With SevenNet-l3i5 (machine-learned potential), we obtain for Mg2HgO3 (Immm) a formation enthalpy of -1.72 eV/atom.

Calculations on InScYN3 (Cmmm, orthorhombic) with PET-OMat-S (machine-learned potential) yield a formation enthalpy of -1.11 eV/atom.

Calculations on Li2NbOsS6 (R3) with SevenNet-0 (machine-learned potential) yield a formation enthalpy of -0.57 eV/atom.

With optB88-vdW, we obtain for W2Se3Te (Pmn2_1, orthorhombic) (remark: doubtful: it includes the strain energy of another functional's geometry) a formation enthalpy of -0.37 eV/atom.

Calculations on Sn4NiCo (P4/nmm, tetragonal) with MACE-MPA-0 (machine-learned potential) yield a formation enthalpy of -0.14 eV/atom.

Calculations on GaAlO3 (R32) with PW91 (remark: doubtful: it includes the strain energy of another functional's geometry) yield a formation enthalpy of -2.49 eV/atom.

With DFT (PBEsol), we obtain for TiCrCSi (R3m) a formation enthalpy of -0.47 eV/atom.

Calculations on a 2D slab of CdMgCl4 with DFT (PBE) yield a formation enthalpy of -1.49 eV/atom.

Calculations on SnPd2Li (Fm-3m, cubic) with r2SCAN meta-GGA (remark: doubtful: it includes the strain energy of another functional's geometry) yield a formation enthalpy of -0.63 eV/atom.

With SevenNet-l3i5 (machine-learned potential), we obtain for InN (F-43m) a formation enthalpy of 0.06 eV/atom. As measured, InN (P63mc) has a formation enthalpy of -17 kJ/mol.

With PBE+U, we obtain for VRuFeO6 (P4_2nm, tetragonal) a formation enthalpy of -1.84 eV/atom.

Calculations on Co3Ru (R-3m, rhombohedral) with vdW-DF-cx (remark: doubtful: it includes the strain energy of another functional's geometry) yield a formation enthalpy of 0.15 eV/atom.

With PBE+U, we obtain for Mn5MgO7F (R3m, rhombohedral) a formation enthalpy of -2.27 eV/atom.

Calculations on LaTiNSe2 (I212121) with DFT (PBEsol) yield a formation enthalpy of -1.46 eV/atom.

With PET-OMat-S (machine-learned potential), we obtain for Co2RhRu (P4/mmm, tetragonal) a formation enthalpy of 0.14 eV/atom.

Calculations on Sn2CO6 (C222, orthorhombic) with DFT (PBE) yield a formation enthalpy of -1.00 eV/atom.